Computed values

We ran DFT (PBEsol) on Sc5RhIn4 [P4/mmm] (remark: doubtful) and found that its total magnetic moment per atom is 0.04 Bohr magnetons per atom.
We ran PBEsol+DMFT on Tl2InTiCl6 [No. 148] and found that its largest persistent d-electron local moment in the paramagnet is 1.003 μB and its max. d-shell μ_inst is 1.409 μB.
When the (11-20) surface of Ti3MoC4 [R-3m] (7.6 Å film) is calculated with r2SCAN meta-GGA, the surface energy per unit area is 3.48 J m-2.
We ran r2SCAN meta-GGA on a (11-20) film of GdPtP (about 10 Å thick) and found that its total magnetic moment per atom is 2.37 Bohr magnetons per atom.
When neutral V_N in Y4N2S2Se [No. 12] (27-atom cell, from the pure elements) is calculated with HSE06 hybrid DFT (remark: doubtful: it includes the strain energy of another functional's geometry), the formation energy is 3.68 eV.
We ran r2SCAN meta-GGA on a (110)-oriented SrScAgSSe2 surface [No. 63] (11.5 Å film) and found that its calculated Eg is 1.65 eV.
We ran DFT-LDA on a (100) film of NiAl2 (about 13 Å thick ({111} on the underlying cubic axes)) and found that its vacuum work function is 4.60 eV.
When LiYF4 [No. 88] is calculated with WC, the electron band mass is 0.61 m₀.
When the (111) surface of YbSn3 [Pm-3m] (5.3 Å film) is calculated with r2SCAN meta-GGA (remark: doubtful), the average DOS within approximately ±0.2 eV of the Fermi level is 0.528 states/eV per atom.
We ran RS-DDH on Y2I2Cl [No. 12] and found that its calculated widest band gap in the vicinity of the Fermi level is 1.169 eV and its calculated energy gap between occupied and unoccupied states is 1.169 eV.
We ran HSE06 hybrid DFT on a (101)-oriented Ni8Sb surface [No. 139] (12.9 Å film) and found that its calculated Eg is 0.00 eV.
We ran r2SCAN meta-GGA on a (110)-oriented Rh4Al surface [No. 87] (16.9 Å film) and found that its nearest-neighbor distance averaged over all atoms is 2.591 Å, its slab thickness d between the centres of the outermost atoms is 15.61 Å and its smallest interatomic separation is 2.487 Å.